## cesium potassium copper oxide Cs2K4Cu2O5 [C2/m]
DFT-HSE06 results
calculated band gap Eg: 2.80 eV

## Fr2CuI4 [P21/m]
r2SCAN+rVV10 results
average volume of francium atoms by Bader partitioning: 43.7 Å3
average volume of copper atoms by Bader partitioning: 15.9 Å3
average volume of iodine atoms by Bader partitioning: 50.9 Å3

## Ti6FeZn [I4/mmm]
DFT-r2SCAN results
magnetic polarization J: 0.051 T
spin polarisation P(EF): -11 %

## thallium barium plutonium oxide TlBa2PuO6 [C2/m]
r2SCAN+U results
enthalpy of formation: -2.54 eV atom⁻¹

## thallium scandium fluoride Tl2ScF5 [C2/c]
DFT-r2SCAN results
E_above_hull: 0.0 meV/atom
E_coh: 4.69 eV atom⁻¹
crystal density: 6.38 g/cm^3
formation energy E_f calculated with spin–orbit coupling (SOC): -3.063 eV atom⁻¹

## ordered Ba0.25Ca0.75Au [P4/mmm]
DFT-r2SCAN results
Ba 5d partial density of states at the Fermi level per eV per Ba atom: 1.10
Ca 3d partial density of states at the Fermi level per eV per Ca atom: 0.59
Au 5d partial density of states at the Fermi level per eV per Au atom: 0.052

## Sc8Al [I4/mmm]
DFT-r2SCAN results
electronic DOS at the Fermi energy: 1.02 per eV per atom

## Sr4MnAs4 [P42/nmc]
r2SCAN+rVV10 results
11 component of the elastic stiffness tensor in Voigt notation: 74.0 GPa
12 component of the elastic stiffness tensor in Voigt notation: 39.5 GPa
13 component of the elastic stiffness tensor in Voigt notation: 26.3 GPa
33 component of the elastic stiffness tensor in Voigt notation: 84.6 GPa
44 component of the elastic stiffness tensor in Voigt notation: 21.6 GPa
66 component of the elastic stiffness tensor in Voigt notation: 36.7 GPa

## Cr1 Ge1 Mn2 Se6 [R3]
DFT-r2SCAN results
enthalpy of formation: -0.59 eV atom⁻¹

## Cd1 Cl1 Mn1 O2 [P21/m]
r2SCAN+U shifted to the HSE06 gap results
RI (long-wavelength limit): 1.93
ε∞: 3.72
refractive index n (λ = 589 nm): 1.99
optical birefringence (λ → ∞): 0.175
birefringence (λ = 589 nm): 0.210
Vd: 18

## strontium iridium nitride Sr3IrN3 [P63/m]
DFT-r2SCAN results
relative change in magnetic moment per unit volumetric strain, (dM/M)/(dV/V): 1.29
bulk modulus B: 73.1 GPa

## strontium zinc silicide Sr4Zn3Si [Pmm2]
DFT-r2SCAN results
colour parameter L*: 74
redness (a*): 4
b*: 4
C*ab: 5

## hafnium manganese boride Hf2Mn5B4 [Fmmm]
DFT-r2SCAN results
principal component of the electric field gradient at the hafnium site: -5.43 ×10²¹ V/m²
ηQ(Hf): 0.39
absolute value of the nuclear quadrupole coupling constant of hafnium: 443 MHz
highest NQR transition frequency for Hf: 93.4 MHz
principal component of the electric field gradient at the boron site: 1.31 ×10²¹ V/m²
ηQ(B): 0.96

## HoNiC2 [Amm2]
DFT-r2SCAN results
Ho 5d orbital occupancy per atom: 2.0
occupied Ho 5d band centre relative to EF: -4.27 eV
Ni 3d orbital occupancy per atom: 8.7
occupied Ni 3d band centre relative to EF: -2.96 eV
C 2p orbital occupancy per atom: 3.3
occupied C 2p band centre relative to EF: -5.73 eV

## palladium platinum selenide PdPt2Se4 [Fd-3m]
DFT-r2SCAN results
Pd 4d orbital occupancy per atom: 9.2
occupied Pd 4d band centre relative to EF: -2.59 eV
Pt 5d orbital occupancy per atom: 8.5
occupied Pt 5d band centre relative to EF: -4.40 eV
Se 4p orbital occupancy per atom: 4.3
occupied Se 4p band centre relative to EF: -4.45 eV

## cesium gallium selenide Cs3GaSe3 [P21/c]
r2SCAN+rVV10 results
calculated min. direct gap: 2.82 eV

## barium palladium germanide Ba2Pd5Ge4 [Fmmm]
DFT-r2SCAN results
reflectivity for light of wavelength 450 nm: 39 %
reflectivity for light of wavelength 550 nm: 45 %
reflectivity for light of wavelength 633 nm: 43 %
reflectivity for light of wavelength 650 nm: 44 %

## yttrium nickel iridium phosphide Y2Ni2Ir2P3 [I-4m2]
DFT-r2SCAN results
reflectivity for light of wavelength 450 nm: 46 %
reflectivity for light of wavelength 550 nm: 43 %
reflectivity for light of wavelength 633 nm: 49 %
reflectivity for light of wavelength 650 nm: 50 %

## Ge1 K1 Np1 O5 [C2/c]
r2SCAN+U results
calculated min. direct gap: 1.88 eV
calculated electronic band gap Eg with SOC included: 1.44 eV

## C10H14N4O2 [Cc]
DFT-HSE06 results
calculated min. direct gap: 4.74 eV
calculated electronic band gap Eg with SOC included: 4.74 eV

## Br4 Pb3 S1 [P21/m]
r2SCAN+rVV10 results
average net Bader charge per Pb atom: 1.16 e
average net Bader charge per S atom: -0.95 e
average net Bader charge per Br atom: -0.63 e

## Ni1 Se3 Te4 Y8 [R-3m]
r2SCAN+rVV10 results
distance between the nearest yttrium and nickel atoms: 2.68 Å
distance between the nearest yttrium and selenium atoms: 2.88 Å
distance between the nearest yttrium and tellurium atoms: 3.07 Å

## TaNiPtCu intermetallic [I-4m2]
DFT-r2SCAN results
reflectivity for light of wavelength 450 nm: 50 %
reflectivity for light of wavelength 550 nm: 54 %
reflectivity for light of wavelength 633 nm: 53 %
reflectivity for light of wavelength 650 nm: 52 %

## Cr1 H2 Li2 O10 P2 V1 [P-1]
r2SCAN+U results
E_above_hull: 2 meV/atom
crystal density: 3.27 g/cm^3